Compound & Space group & System & Functional & Remark & Result & observed \\
\hline
monoclinic Ga$_2$Al$_2$NP$_3$ & Cm, monoclinic & - & PBEsol & - & calculated band gap 0.28 eV & - \\
monoclinic PbTi$_3$O$_7$ & P2$_1$/m, monoclinic & under uniaxial strain of -3% in the [100] direction & PBEsol & - & energy relative to the unstrained cell 6.439 meV/atom; uniaxial stress, positive in tension -5.654 GPa & - \\
Ir12FeCo2 & I4/m & - & r²SCAN & - & density of states within about 0.4 eV of the Fermi level 0.879 states/eV per atom; spin polarisation near the Fermi level -8.51 %; largest spin moment on one atom 3.194 μB & - \\
β-tin selenide & - & under 1 GPa & rMGGAC & doubtful: the run may have ended in a false, metastable or unconverged electronic or spin state & calculated band gap 0.17 eV & SnSe (orthorhombic distorted rocksalt) at ambient pressure: band gap 0.9 eV \\